Computed values

DD-r2SCAN predicts that the (O_i + Ti_In) complex in bixbyite indium oxide (in its lowest form at each charge) (remark: not checked against measurements) has a lowest principal elastic dipole moment at charge +1 and EF = Ev (positive sign: defect expands the lattice) of -3.1 eV, an intermediate principal value of the force dipole tensor (elastic dipole, positive for dilation of the crystal) in the +1 charge state, EF at the valence band top of -0.5 eV and a maximum principal elastic dipole, charge +1, EF − E_VBM = 0 (positive for expansion) of 2.1 eV.
scalar-relativistic r2SCAN gives an isolated pair of neutral S and W atoms (lowest electronic state found, spin-unrestricted) an expectation value of the total spin-squared operator S² at r = 2 Å of 6.05.
HSE06 on r2SCAN geometries predicts that an In atom (bonded to 5 O; 3.75 Å from the defect) at an O vacancy (charge +2; the missing O was bonded to 2 In, 1 Ga and 1 Zn; nearest metals Zn at 1.8 Å, Ga at 2.5 Å, In at 2.6 Å, In at 2.7 Å and Zn at 3.5 Å) in amorphous indium gallium zinc oxide with an atomic ratio of In:Ga:Zn = 4:2:3 (remark: such values missed their lab check, which had only other elements; a learned potential made the glass; the structure isn't a minimum in HSE06) has a ¹¹⁵In quadrupole coupling C_Q (eQV_zz/h) of -156 MHz.
ωB97M-V//ωB97X-D3(BJ) gives gaseous GeClBr2 (name: dibromochlorogermyl radical) a Br-centred 4p character of the orbital holding the additional electron in the structurally relaxed anion of 41 %, a Ge-centred 4s character of the orbital holding the additional electron in the structurally relaxed anion of 24 %, a Ge-centred 4p character of the orbital holding the additional electron in the structurally relaxed anion of 20 %, a Cl-centred 3p character of the orbital holding the additional electron in the structurally relaxed anion of 13 % and an excess-electron orbital RMS radius (optimised anion) of 2.3 Å.